Q: What does GGA-PBEsol give for Ge7Si3C4 (space group R3m)?
A: The N(E) within ~0.4 eV of E_F is 0.187 states/eV per atom.

Q: What does DFT-LDA give for NbWMoS6 (space group Cm)?
A: The N(E) within ~0.4 eV of E_F is 0.330 states/eV per atom.

Task: estimate the r²SCAN result for Sn3HgPb2S6 (space group P-31m).
Answer: N(E) within ~0.4 eV of E_F 0.221 states/eV per atom and highest zone-center phonon frequency of the computed cell 218.0 cm^-1

Task: estimate the PBEsol+D3(BJ) result for GeSi5C5Sn (space group P3m1) (ε_biax = -0.8% in the (0001) plane).
Answer: N(E) within ~0.4 eV of E_F 0.116 states/eV per atom

Q: What does GGA-PBEsol give for ZrMoCN (space group P-6)?
A: The N(E) within ~0.4 eV of E_F is 0.466 states/eV per atom, the G_H is 107.3 GPa, the Hill-averaged Young's modulus is 281.9 GPa, the elastic tensor component C11 is 368.4 GPa, the elastic tensor component C12 is 206.2 GPa and the elastic tensor component C13 is 155.8 GPa.

Q: What does GGA-PBEsol give for La2Pt4ZnAg3 (space group C222)?
A: The N(E) within ~0.4 eV of E_F is 0.400 states/eV per atom, the G_H is 27.95 GPa, the Hill-averaged Young's modulus is 77.75 GPa, the highest zone-center phonon frequency of the computed cell is 191.3 cm^-1, the ΔE_mix vs. I4/mmm LaPt2Zn2 and I4/mmm LaPt2Ag2 is 1.774 meV/atom and the ν_H is 0.391.

Q: What does BLYP give for TiIrRhPt (space group Pmmm)?
A: The N(E) within ~0.4 eV of E_F is 0.590 states/eV per atom.

Q: What does GGA-PBEsol give for InGaAlSbP4 (space group Pm)?
A: The N(E) within ~0.4 eV of E_F is 0.150 states/eV per atom and the highest zone-center phonon frequency of the computed cell is 399.9 cm^-1.

Task: estimate the PBEsol+SOC result for Ti3Zn2Al (space group P2/m).
Answer: N(E) within ~0.4 eV of E_F 0.935 states/eV per atom

Task: estimate the GGA-PBEsol result for Fe2Zn2OTe3 (space group C222).
Answer: N(E) within ~0.4 eV of E_F 0.739 states/eV per atom, G_H 15.41 GPa, Hill-averaged Young's modulus 42.44 GPa, maximum atom-resolved spin moment 2.524 μ_B, ν_H 0.377 and polycrystalline longitudinal elastic wave velocity v_l 3.517 km s⁻¹

Task: estimate the r2SCAN+rVV10 result for TaSn3S5Se3 (space group Pm).
Answer: N(E) within ~0.4 eV of E_F 0.160 states/eV per atom

Q: What does r²SCAN give for Ta4V4Al3Sn (space group P2/m)?
A: The N(E) within ~0.4 eV of E_F is 0.750 states/eV per atom, the highest zone-center phonon frequency of the computed cell is 515.4 cm^-1 and the ΔE_mix vs. Imma TaVSn and Imma TaVAl is -13.96 meV/atom.

Q: What does HSE03 give for Zr8Co2NiPd (space group P422)?
A: The N(E) within ~0.4 eV of E_F is 0.960 states/eV per atom.

Task: estimate the r2SCAN+SOC result for CdSe (space group Fm-3m).
Answer: N(E) within ~0.4 eV of E_F 0.240 states/eV per atom

Q: What does HSE give for Nb4Rh4Sn3Sb (space group P-43m) (+0.5% biaxial strain in the (111) plane)?
A: The N(E) within ~0.4 eV of E_F is 0.726 states/eV per atom, the strain energy per atom is 0.844 meV/atom and the mean in-plane normal stress in the tension-positive convention is 1.370 GPa.

Task: estimate the r²SCAN result for Ba3Hg2Cd2As4 (space group P-3m1).
Answer: N(E) within ~0.4 eV of E_F 0.344 states/eV per atom